Relaxed structures from a DFT study of P at the coincidence interface of Cu(001) with TiN(001)

They can include metastable forms and reference structures, such as a clean host or a free molecule. Learned potentials proposed many of the starting structures, and made any amorphous part.

A periodic cell (Cu104N36PTi36), relaxed in r2SCAN with the first 31 atoms held:
177
Lattice="-7.5849 5.0566 0 -5.0566 -7.5849 0 3.7924 -2.5283 23.6599" pbc="T T T"
Ti -2.956 -7.203 19.231
Ti -5.434 -5.484 19.231
N -3.381 -5.057 19.236
Ti -1.305 -4.626 19.229
Ti -8.009 -3.838 19.235
Ti -3.754 -2.96 19.229
N -1.678 -2.529 19.236
Ti 0.374 -2.102 19.231
N 2.525 -1.682 19.234
Ti -2.104 -0.383 19.231
N -0.001 -0.001 19.191
Ti -4.635 1.309 19.235
N -2.529 1.681 19.234
N -0.866 -6.723 19.313
N 0.861 -4.191 19.315
N -5.921 -3.395 19.315
Ti -6.322 -1.265 19.269
N -4.193 -0.863 19.313
Cu -1.182 -6.408 21.412
Cu 1.172 -3.877 21.412
Cu -6.232 -3.709 21.412
Cu -3.877 -1.178 21.412
Cu -6.346 -6.317 21.674
Cu -3.788 -6.297 21.678
Cu -1.272 -1.289 21.678
Cu 1.286 -1.269 21.674
Cu -1.25 -8.886 21.751
Cu -3.756 -3.778 21.751
Cu -1.303 -3.808 21.751
Cu -3.809 1.3 21.751
Cu -6.322 -1.265 21.855
Cu -5.053 -6.328 1.55
Cu -10.104 -3.8 1.541
Cu -7.576 -3.79 1.54
Cu -5.037 1.255 1.543
Cu -2.513 1.265 1.54
Cu -7.562 3.794 1.549
Cu -5.035 -3.803 1.563
Cu -2.514 -3.793 1.558
Cu -10.088 -1.26 1.566
Cu -7.569 -1.279 1.555
Cu -5.043 -1.256 1.557
Cu -2.525 -1.273 1.564
Cu -7.579 1.27 1.565
Cu -8.826 -5.061 3.327
Cu -6.308 -5.06 3.329
Cu -3.773 -5.063 3.347
Cu -11.353 -2.528 3.339
Cu -8.834 -2.543 3.345
Cu -6.3 -2.536 3.343
Cu -1.243 -2.523 3.349
Cu -6.298 -0.004 3.343
Cu -3.763 0.005 3.349
Cu -1.248 -0.003 3.345
Cu -6.288 2.522 3.333
Cu -3.777 -2.527 3.357
Cu -8.825 -0.008 3.353
Cu -5.045 -6.311 5.121
Cu -10.08 -3.824 5.131
Cu -7.562 -3.822 5.131
Cu -5.049 -3.808 5.125
Cu -2.502 -3.796 5.118
Cu -10.1 -1.282 5.141
Cu -7.561 -1.281 5.123
Cu -5.03 -1.258 5.132
Cu -2.494 -1.252 5.149
Cu 0.047 -1.266 5.111
Cu -7.534 1.269 5.114
Cu -5.008 1.272 5.134
Cu -2.503 1.283 5.142
Cu -3.786 -7.641 6.89
Cu -3.81 -5.065 6.92
Cu -8.819 -2.588 6.884
Cu -6.292 -2.557 6.896
Cu -3.761 -2.559 6.885
Cu -1.161 -2.514 6.872
Cu -8.817 0.021 6.874
Cu -6.29 0.023 6.892
Cu -3.744 0.027 6.926
Cu -1.212 0.055 6.909
Cu -8.808 -5.07 7.027
Cu -6.326 -5.062 6.999
Cu -6.233 2.521 6.977
Cu -2.515 -6.428 8.499
Cu -2.44 -1.205 8.541
Cu -2.465 -3.781 8.637
Cu -5.035 -1.367 8.625
Cu -7.548 -1.171 8.603
Cu -7.566 -3.687 8.715
Cu 0.158 -1.245 8.735
Cu -5.024 1.148 8.719
Cu -5.069 -6.35 8.764
Cu -5.014 -3.86 8.812
Cu -7.545 1.318 8.802
Cu -9.985 -4.027 9.197
Cu -2.579 1.489 9.207
Cu -3.418 -5.208 10.28
P -1.663 -2.408 10.307
Cu -6.3 -2.513 10.424
Cu -8.843 -2.005 10.377
Cu -3.741 -0.446 10.384
Cu -6.285 -0.079 10.442
Cu -1.188 -0.127 10.517
Cu -3.706 -7.54 10.616
Cu -5.735 -5.261 10.944
Cu -1.099 -4.641 10.938
Cu -3.916 -2.912 10.963
Cu 0.61 -2.361 10.953
Cu -8.024 -4.15 11.061
Cu -4.66 1.654 11.058
Ti -1.7 -2.494 12.924
N -2.978 -7.17 12.963
N -5.501 -5.473 12.975
Ti -3.38 -5.105 12.974
N -1.27 -4.632 12.965
Ti -10.14 -4.134 12.999
N -8.029 -3.792 13.017
Ti -5.918 -3.348 13.011
N -3.81 -2.95 12.983
N 0.414 -2.116 12.991
Ti -8.387 -1.674 12.973
N -6.33 -1.264 13.012
Ti -4.283 -0.843 13.003
N -2.115 -0.421 12.978
Ti -0.017 0.011 13.008
Ti -6.735 0.812 13.035
N -4.642 1.263 13.016
Ti -2.532 1.6 12.993
N -3.38 -5.059 15.019
N -1.696 -2.528 15.025
N -8.434 -1.682 15.044
N -0.01 0.001 15.027
N -2.536 1.681 15.031
N -5.07 3.375 15.033
Ti -2.944 -7.155 15.082
Ti -5.491 -5.469 15.068
Ti -1.281 -4.623 15.071
Ti -8.019 -3.798 15.069
N -5.908 -3.373 15.054
Ti -3.786 -2.954 15.071
Ti 0.4 -2.112 15.075
Ti -6.334 -1.271 15.115
N -4.228 -0.846 15.054
Ti -2.126 -0.441 15.083
N -6.752 0.842 15.062
Ti -4.639 1.277 15.076
Ti -3.369 -5.064 17.15
Ti -2.536 -9.263 17.159
N -2.953 -7.164 17.192
Ti -0.843 -6.742 17.185
N -5.479 -5.476 17.187
N -1.267 -4.636 17.191
Ti 0.837 -4.219 17.178
N -8.008 -3.792 17.196
Ti -5.907 -3.366 17.182
N -3.8 -2.952 17.192
Ti -1.696 -2.521 17.158
N 0.414 -2.109 17.187
N -6.326 -1.264 17.237
Ti -4.223 -0.847 17.179
N -2.115 -0.421 17.195
Ti -0.005 -0.001 17.152
N -4.643 1.264 17.2
Ti -2.53 1.679 17.158
Cu -5.051 -7.587 23.422
Cu -2.507 -7.561 23.396
Cu 0.01 -7.613 23.434
Cu -2.499 -5.089 23.436
Cu -0.019 -5.06 23.433
Cu -7.545 -5.035 23.432
Cu -5.074 -5.044 23.399
Cu 2.501 -2.552 23.435
Cu -5.025 -2.525 23.434
Cu -2.543 -2.502 23.439
Cu 0.029 -2.545 23.394
Cu -5.053 0.022 23.431
Cu -2.539 -0.027 23.397

A periodic cell (Cu104N36PTi36), relaxed in r2SCAN with the first 31 atoms held:
177
Lattice="-7.5849 5.0566 0 -5.0566 -7.5849 0 3.7924 -2.5283 23.6599" pbc="T T T"
Ti -2.956 -7.203 19.231
Ti -5.434 -5.484 19.231
N -3.381 -5.057 19.236
Ti -1.305 -4.626 19.229
Ti -8.009 -3.838 19.235
Ti -3.754 -2.96 19.229
N -1.678 -2.529 19.236
Ti 0.374 -2.102 19.231
N 2.525 -1.682 19.234
Ti -2.104 -0.383 19.231
N -0.001 -0.001 19.191
Ti -4.635 1.309 19.235
N -2.529 1.681 19.234
N -0.866 -6.723 19.313
N 0.861 -4.191 19.315
N -5.921 -3.395 19.315
Ti -6.322 -1.265 19.269
N -4.193 -0.863 19.313
Cu -1.182 -6.408 21.412
Cu 1.172 -3.877 21.412
Cu -6.232 -3.709 21.412
Cu -3.877 -1.178 21.412
Cu -6.346 -6.317 21.674
Cu -3.788 -6.297 21.678
Cu -1.272 -1.289 21.678
Cu 1.286 -1.269 21.674
Cu -1.25 -8.886 21.751
Cu -3.756 -3.778 21.751
Cu -1.303 -3.808 21.751
Cu -3.809 1.3 21.751
Cu -6.322 -1.265 21.855
Cu -5.09 -6.33 1.546
Cu -10.139 -3.803 1.541
Cu -7.613 -3.792 1.542
Cu -5.074 1.255 1.54
Cu -2.55 1.263 1.54
Cu -5.071 -3.805 1.563
Cu -2.552 -3.796 1.559
Cu -10.123 -1.26 1.565
Cu -7.604 -1.28 1.556
Cu -5.082 -1.256 1.557
Cu -2.566 -1.277 1.562
Cu -7.614 1.269 1.566
Cu -7.599 3.791 1.551
Cu -6.36 -5.062 3.326
Cu -3.826 -5.069 3.349
Cu -11.406 -2.531 3.336
Cu -8.889 -2.545 3.346
Cu -6.354 -2.537 3.343
Cu -1.299 -2.528 3.349
Cu -6.355 -0.001 3.35
Cu -3.821 0.004 3.347
Cu -1.302 -0.01 3.337
Cu -6.345 2.521 3.332
Cu -3.826 2.523 3.331
Cu -3.831 -2.534 3.356
Cu -8.877 -0.008 3.353
Cu -5.121 -6.331 5.114
Cu -10.154 -3.822 5.138
Cu -7.63 -3.82 5.13
Cu -5.121 -3.817 5.126
Cu -2.57 -3.802 5.127
Cu -10.169 -1.285 5.144
Cu -7.63 -1.281 5.12
Cu -5.103 -1.267 5.125
Cu -2.56 -1.257 5.136
Cu -0.023 -1.276 5.115
Cu -7.616 1.279 5.131
Cu -5.095 1.28 5.131
Cu -2.568 1.282 5.131
Cu -3.876 -7.658 6.905
Cu -3.916 -5.095 6.899
Cu -8.896 -2.583 6.886
Cu -6.372 -2.558 6.908
Cu -3.848 -2.549 6.874
Cu -1.268 -2.485 6.922
Cu -8.89 0.006 6.872
Cu -6.378 0.006 6.893
Cu -3.843 0.033 6.863
Cu -1.305 0.044 6.914
Cu -6.417 -5.073 7.001
Cu -6.329 2.521 6.995
Cu -3.835 2.517 7.017
Cu -2.612 -6.439 8.495
Cu -2.583 -3.809 8.537
Cu -5.124 -1.362 8.628
Cu -7.655 -1.186 8.648
Cu -2.589 -1.135 8.58
Cu -7.659 -3.699 8.712
Cu -5.102 1.177 8.688
Cu -5.186 -6.355 8.775
Cu -5.095 -3.87 8.82
Cu -0.019 -1.255 8.774
Cu -7.648 1.299 8.784
Cu -10.089 -4.018 9.189
Cu -2.649 1.502 9.24
Cu -3.409 -5.154 10.278
Cu -1.63 -2.504 10.255
P -3.896 -0.534 10.347
Cu -6.425 -2.505 10.428
Cu -9.003 -2.054 10.408
Cu -6.35 -0.023 10.415
Cu -3.897 -7.504 10.524
Cu -1.391 -0.122 10.658
Cu -3.988 -2.887 10.941
Cu 0.685 -2.384 10.935
Cu -5.725 -5.248 10.962
Cu -1.099 -4.713 10.988
Cu -8.048 -4.169 11.065
Cu -4.596 1.57 11.064
Ti -4.225 -0.834 12.928
Ti -5.039 -7.584 12.988
N -2.944 -7.17 12.987
N -5.473 -5.463 12.983
Ti -3.353 -5.099 12.952
N -1.24 -4.642 12.981
Ti -10.119 -4.137 12.995
N -8 -3.796 13.019
Ti -5.897 -3.341 13.025
N -3.783 -2.937 12.973
Ti -1.664 -2.504 12.973
N 0.449 -2.121 12.974
Ti -8.366 -1.688 12.985
N -6.298 -1.265 12.996
N -2.071 -0.418 12.955
Ti -6.722 0.814 13.026
N -4.607 1.262 13.038
Ti -2.495 1.631 13.024
N -5.048 -7.585 15.023
N -7.569 -5.9 15.04
N -3.358 -5.054 15.014
N -10.106 -4.211 15.033
N -1.673 -2.53 15.017
Ti -2.932 -7.153 15.085
Ti -5.455 -5.47 15.07
Ti -1.265 -4.639 15.067
Ti -8.004 -3.794 15.074
N -5.888 -3.369 15.059
Ti -3.777 -2.941 15.066
Ti 0.434 -2.111 15.068
N -8.412 -1.683 15.051
Ti -6.294 -1.261 15.109
N -4.201 -0.844 15.05
Ti -2.112 -0.434 15.08
N -6.733 0.841 15.061
Ti -4.625 1.262 15.081
Ti -1.688 -2.519 17.15
Ti -2.53 -9.263 17.16
Ti -5.051 -7.586 17.155
N -2.943 -7.164 17.194
Ti -0.834 -6.741 17.185
N -5.47 -5.475 17.186
Ti -3.363 -5.066 17.156
N -1.258 -4.635 17.19
Ti 0.848 -4.221 17.181
N -7.998 -3.791 17.2
Ti -5.892 -3.363 17.178
N -3.789 -2.951 17.19
N 0.421 -2.11 17.186
N -6.316 -1.264 17.235
Ti -4.212 -0.844 17.188
N -2.104 -0.421 17.19
N -4.634 1.264 17.199
Ti -2.52 1.678 17.158
Cu -2.525 -7.563 23.396
Cu -0.008 -7.612 23.433
Cu -2.519 -5.088 23.438
Cu -0.039 -5.064 23.432
Cu -7.564 -5.038 23.437
Cu -5.091 -5.043 23.397
Cu 2.482 -2.555 23.432
Cu -5.043 -2.528 23.434
Cu -2.563 -2.501 23.437
Cu 0.011 -2.546 23.395
Cu -5.071 0.022 23.434
Cu -2.557 -0.029 23.394
Cu -0.013 -0.001 23.421

A periodic cell (Cu105N36PTi36), relaxed in r2SCAN with the first 31 atoms held:
178
Lattice="-7.5849 5.0566 0 -5.0566 -7.5849 0 3.7924 -2.5283 23.6599" pbc="T T T"
Ti -2.956 -7.203 19.231
Ti -5.434 -5.484 19.231
N -3.381 -5.057 19.236
Ti -1.305 -4.626 19.229
Ti -8.009 -3.838 19.235
Ti -3.754 -2.96 19.229
N -1.678 -2.529 19.236
Ti 0.374 -2.102 19.231
N 2.525 -1.682 19.234
Ti -2.104 -0.383 19.231
N -0.001 -0.001 19.191
Ti -4.635 1.309 19.235
N -2.529 1.681 19.234
N -0.866 -6.723 19.313
N 0.861 -4.191 19.315
N -5.921 -3.395 19.315
Ti -6.322 -1.265 19.269
N -4.193 -0.863 19.313
Cu -1.182 -6.408 21.412
Cu 1.172 -3.877 21.412
Cu -6.232 -3.709 21.412
Cu -3.877 -1.178 21.412
Cu -6.346 -6.317 21.674
Cu -3.788 -6.297 21.678
Cu -1.272 -1.289 21.678
Cu 1.286 -1.269 21.674
Cu -1.25 -8.886 21.751
Cu -3.756 -3.778 21.751
Cu -1.303 -3.808 21.751
Cu -3.809 1.3 21.751
Cu -6.322 -1.265 21.855
Cu -5.069 -6.331 1.512
Cu -10.122 -3.796 1.506
Cu -7.589 -3.786 1.508
Cu -5.054 -3.806 1.533
Cu -2.53 -3.793 1.527
Cu -10.102 -1.26 1.528
Cu -7.582 -1.278 1.522
Cu -5.063 -1.252 1.522
Cu -2.543 -1.27 1.529
Cu -7.591 1.276 1.534
Cu -5.056 1.257 1.508
Cu -2.524 1.266 1.506
Cu -7.577 3.801 1.512
Cu -6.326 -5.064 3.284
Cu -3.794 -5.077 3.292
Cu -11.379 -2.527 3.299
Cu -8.856 -2.534 3.292
Cu -6.322 -2.528 3.305
Cu -3.805 -2.527 3.295
Cu -1.266 -2.509 3.292
Cu -8.839 -0.003 3.294
Cu -6.323 -0.002 3.305
Cu -3.789 0.005 3.292
Cu -1.266 -0.002 3.3
Cu -6.32 2.534 3.284
Cu -3.794 2.527 3.258
Cu -7.609 -3.83 5.038
Cu -5.053 -3.827 5.045
Cu -2.53 -3.793 5.027
Cu -7.592 1.297 5.044
Cu -5.036 1.3 5.038
Cu -5.07 -6.325 5.083
Cu -10.106 -3.809 5.062
Cu -10.112 -1.271 5.069
Cu -7.601 -1.271 5.081
Cu -5.044 -1.258 5.081
Cu -2.533 -1.259 5.07
Cu 0.01 -1.261 5.083
Cu -2.539 1.279 5.062
Cu -6.324 -2.629 6.741
Cu -6.321 0.1 6.74
Cu -3.758 -7.598 6.827
Cu -3.798 -5.059 6.849
Cu -8.849 -2.609 6.845
Cu -3.757 -2.583 6.811
Cu -1.261 -2.527 6.848
Cu -1.302 0.012 6.826
Cu -8.888 0.054 6.811
Cu -3.796 0.08 6.845
Cu -6.378 -5.073 6.883
Cu -6.267 2.542 6.883
Cu -3.795 2.528 6.963
Cu -5.138 -1.332 8.328
Cu -7.506 -1.198 8.328
Cu -2.447 -6.378 8.532
Cu -5.123 -6.313 8.524
Cu 0.062 -1.275 8.523
Cu -2.611 -1.207 8.531
Cu -4.982 -3.826 8.69
Cu -2.53 -3.793 8.734
Cu -7.491 -3.744 8.712
Cu -5.154 1.215 8.712
Cu -7.663 1.295 8.691
Cu -9.947 -3.853 8.968
Cu -2.698 1.326 8.968
Cu -3.685 -5.365 10.27
Cu -1.376 -2.222 10.27
Cu -8.436 -1.741 10.307
Cu -4.205 -0.792 10.307
Cu -6.108 -2.502 10.367
Cu -6.534 -0.029 10.368
P 0 -0.003 10.366
Cu -6.13 -5.134 10.576
Cu -6.515 2.605 10.577
Cu -1.38 -4.537 10.975
Cu -3.677 -3.051 10.977
Cu -2.921 -7.581 11.074
Cu -8.238 -3.975 11.056
Cu -2.135 -0.004 11.072
Cu -4.406 1.443 11.055
N -2.952 -7.175 13.042
N -5.481 -5.472 12.986
Ti -3.397 -5.066 13.002
N -1.265 -4.637 12.986
N -8.013 -3.8 13.037
Ti -5.898 -3.374 12.985
N -3.794 -2.952 12.986
Ti -1.661 -2.522 13.001
N 0.423 -2.117 12.987
Ti -8.37 -1.68 12.973
N -6.322 -1.267 13.032
Ti -4.273 -0.85 12.973
N -2.106 -0.413 13.041
Ti -0.003 0 12.958
Ti -6.746 0.843 12.984
N -4.63 1.268 13.037
Ti -7.554 -5.855 13.065
Ti -5.09 3.323 13.065
N -3.369 -5.055 15.033
N -1.69 -2.533 15.033
N -0.001 -0.002 15.04
Ti -2.95 -7.165 15.084
N -7.583 -5.894 15.067
Ti -5.464 -5.481 15.095
Ti -1.264 -4.651 15.078
Ti -8.005 -3.771 15.098
N -5.897 -3.37 15.054
Ti -3.796 -2.936 15.077
Ti 0.406 -2.106 15.095
N -8.427 -1.686 15.052
Ti -6.321 -1.265 15.113
N -4.217 -0.846 15.052
Ti -2.112 -0.423 15.083
N -6.747 0.839 15.054
Ti -4.642 1.24 15.099
N -5.062 3.364 15.067
N -2.946 -7.165 17.195
Ti -0.83 -6.738 17.197
Ti -7.576 -5.9 17.163
N -5.475 -5.476 17.201
Ti -3.374 -5.061 17.157
N -1.267 -4.637 17.195
Ti 0.839 -4.222 17.19
N -8.005 -3.789 17.208
Ti -5.898 -3.366 17.189
N -3.793 -2.949 17.195
Ti -1.685 -2.526 17.158
N 0.415 -2.111 17.201
Ti 2.516 -1.689 17.164
N -6.322 -1.265 17.236
Ti -4.23 -0.847 17.197
N -2.113 -0.422 17.195
Ti -0.001 -0.001 17.164
N -4.639 1.26 17.208
Cu -2.513 -7.56 23.377
Cu 0.002 -7.61 23.416
Cu -2.505 -5.089 23.42
Cu -0.029 -5.06 23.418
Cu -7.551 -5.032 23.413
Cu -5.081 -5.042 23.378
Cu 2.49 -2.555 23.412
Cu -5.031 -2.526 23.418
Cu -2.554 -2.498 23.421
Cu 0.021 -2.544 23.379
Cu -5.062 0.023 23.416
Cu -2.547 -0.026 23.378
Cu -0.002 -0.001 23.404

A periodic cell (Cu105N36PTi36), relaxed in r2SCAN with the first 31 atoms held:
178
Lattice="-7.5849 5.0566 0 -5.0566 -7.5849 0 3.7924 -2.5283 23.6599" pbc="T T T"
Ti -2.956 -7.203 19.231
Ti -5.434 -5.484 19.231
N -3.381 -5.057 19.236
Ti -1.305 -4.626 19.229
Ti -8.009 -3.838 19.235
Ti -3.754 -2.96 19.229
N -1.678 -2.529 19.236
Ti 0.374 -2.102 19.231
N 2.525 -1.682 19.234
Ti -2.104 -0.383 19.231
N -0.001 -0.001 19.191
Ti -4.635 1.309 19.235
N -2.529 1.681 19.234
N -0.866 -6.723 19.313
N 0.861 -4.191 19.315
N -5.921 -3.395 19.315
Ti -6.322 -1.265 19.269
N -4.193 -0.863 19.313
Cu -1.182 -6.408 21.412
Cu 1.172 -3.877 21.412
Cu -6.232 -3.709 21.412
Cu -3.877 -1.178 21.412
Cu -6.346 -6.317 21.674
Cu -3.788 -6.297 21.678
Cu -1.272 -1.289 21.678
Cu 1.286 -1.269 21.674
Cu -1.25 -8.886 21.751
Cu -3.756 -3.778 21.751
Cu -1.303 -3.808 21.751
Cu -3.809 1.3 21.751
Cu -6.322 -1.265 21.855
Cu -5.064 -6.317 1.513
Cu -10.114 -3.785 1.51
Cu -7.582 -3.772 1.511
Cu -5.047 -3.79 1.532
Cu -2.525 -3.78 1.526
Cu -7.573 -1.264 1.524
Cu -2.539 -1.257 1.525
Cu -10.095 -1.245 1.529
Cu -5.059 -1.238 1.523
Cu -7.584 1.287 1.536
Cu -5.05 1.27 1.511
Cu -2.52 1.279 1.508
Cu -7.571 3.812 1.513
Cu -3.788 -5.057 3.291
Cu -8.839 -5.036 3.268
Cu -6.315 -5.044 3.283
Cu -11.372 -2.509 3.296
Cu -8.847 -2.515 3.292
Cu -6.311 -2.509 3.308
Cu -3.797 -2.506 3.296
Cu -1.259 -2.488 3.289
Cu -8.83 0.017 3.296
Cu -6.313 0.021 3.314
Cu -3.779 0.023 3.292
Cu -1.257 0.016 3.299
Cu -6.313 2.552 3.289
Cu -7.591 -3.793 5.044
Cu -5.042 -3.798 5.05
Cu -2.523 -3.761 5.024
Cu -5.015 1.32 5.038
Cu -5.059 -6.306 5.086
Cu -10.096 -3.781 5.061
Cu -10.102 -1.245 5.063
Cu -7.584 -1.246 5.08
Cu -5.03 -1.236 5.085
Cu -2.524 -1.23 5.072
Cu 0.014 -1.235 5.09
Cu -7.589 1.326 5.053
Cu -2.521 1.302 5.065
Cu -6.295 0.124 6.744
Cu -3.742 -7.571 6.83
Cu -3.764 -5.017 6.828
Cu -8.843 -2.566 6.835
Cu -6.292 -2.581 6.768
Cu -3.748 -2.533 6.84
Cu -8.879 0.08 6.806
Cu -3.774 0.098 6.848
Cu -6.357 -5.032 6.86
Cu -1.29 -2.495 6.855
Cu -1.311 0.038 6.864
Cu -6.246 2.561 6.853
Cu -8.821 -5.021 6.955
Cu -7.515 -1.161 8.313
Cu -5.121 -1.264 8.396
Cu -5.064 -6.273 8.47
Cu 0.055 -1.271 8.459
Cu -2.457 -6.357 8.566
Cu -4.981 -3.836 8.671
Cu -2.502 -3.779 8.731
Cu -7.501 -3.695 8.702
Cu -2.611 -1.139 8.672
Cu -7.625 1.323 8.658
Cu -5.086 1.333 8.686
Cu -9.992 -3.757 8.936
Cu -2.526 1.404 8.939
Cu -3.688 -5.329 10.272
Cu -1.253 -2.255 10.281
Cu -8.36 -1.766 10.303
Cu -6.513 0.021 10.334
Cu -6.083 -2.57 10.392
P -4.33 -0.859 10.389
Cu -0.031 0.008 10.376
Cu -6.437 2.719 10.559
Cu -6.061 -5.225 10.698
Cu -1.364 -4.572 10.97
Cu -8.225 -4.034 11.03
Cu -3.61 -3.007 10.974
Cu -2.282 -0.095 11.031
Cu -2.853 -7.524 11.079
Cu -4.418 1.373 11.054
N -2.958 -7.186 13.022
N -5.497 -5.472 12.979
Ti -3.408 -5.076 12.976
N -1.264 -4.649 12.986
N -8.017 -3.816 13.03
Ti -5.911 -3.389 13.02
N -3.796 -2.968 13.009
Ti -1.646 -2.532 13.007
N 0.425 -2.139 13.004
Ti -8.367 -1.692 12.97
N -6.325 -1.282 13.043
Ti -4.264 -0.863 12.971
N -2.117 -0.432 13.015
Ti -0.013 -0.021 12.958
Ti -6.754 0.838 13.007
Ti -5.095 3.318 13.042
Ti -7.555 -5.876 13.061
N -4.64 1.248 13.052
N -3.373 -5.067 15.026
N -1.69 -2.54 15.035
N -0.007 -0.01 15.023
Ti -2.951 -7.173 15.072
Ti -5.466 -5.49 15.091
Ti -1.275 -4.663 15.079
Ti -8.018 -3.783 15.098
N -5.903 -3.381 15.063
Ti -3.794 -2.946 15.089
Ti 0.411 -2.111 15.099
N -8.43 -1.694 15.051
Ti -6.319 -1.274 15.118
N -4.222 -0.856 15.071
Ti -2.125 -0.434 15.085
N -6.751 0.829 15.059
Ti -4.64 1.234 15.109
N -2.529 1.679 15.065
N -5.064 3.357 15.059
N -2.949 -7.168 17.189
Ti -0.837 -6.744 17.198
N -5.476 -5.482 17.198
Ti -3.373 -5.067 17.159
N -1.268 -4.642 17.196
Ti 0.838 -4.223 17.189
N -8.007 -3.793 17.208
Ti -5.898 -3.372 17.186
N -3.794 -2.956 17.2
Ti -1.689 -2.53 17.157
N 0.413 -2.113 17.201
Ti 2.516 -1.69 17.164
N -6.325 -1.268 17.24
Ti -4.228 -0.851 17.198
N -2.111 -0.424 17.195
Ti -0.002 -0.004 17.165
N -4.64 1.257 17.212
Ti -2.524 1.681 17.161
Cu -5.056 -7.578 23.406
Cu -2.511 -7.555 23.379
Cu 0.004 -7.605 23.416
Cu -2.503 -5.083 23.42
Cu -0.025 -5.053 23.416
Cu -7.547 -5.026 23.415
Cu -5.078 -5.036 23.381
Cu -5.026 -2.518 23.418
Cu -2.551 -2.491 23.419
Cu 0.023 -2.537 23.377
Cu 2.494 -2.548 23.414
Cu -5.058 0.029 23.416
Cu -2.544 -0.02 23.38
